{"compound": "nickel(IV) fluoride", "space_group": "No. 64", "method": "r2SCAN+U", "ρ [g/cm3]": 3.92, "energy relative to competing phases [meV per atom]": 96, "density of states at the Fermi level [per eV per atom]": 0.43}
{"compound": "Na1 Ni1 O4 Ru1", "space_group": "No. 13", "method": "r2SCAN+U", "ρ [g/cm3]": 4.83, "energy relative to competing phases [meV per atom]": 38}
{"compound": "Mo1 Nb1 O4", "space_group": "No. 65", "method": "r2SCAN+U", "ρ [g/cm3]": 5.85}
{"compound": "La2MgFeO6", "space_group": "P21/c", "method": "PBE", "ρ [g/cm3]": 6.09, "atomisation energy per atom [eV atom⁻¹]": 6.01}